Calculations on BaCa5HfO8 (Immm) with LDA yield a formation energy referenced to the Fm-3m phases of Ba6HfO8 and Ca6HfO8 of 64.11 meV atom⁻¹.